DFT results

PET-MAD-S 1.6 (machine-learned potential) predicts that CaMg5Se6 (C2/m) has an average volume per atom of 21 A^3/atom. DFT (LDA) predicts that CoNiGa2 (Pm) (remark: doubtful: it includes the strain energy of another functional's geometry) has an E_f of -0.2 eV per atom.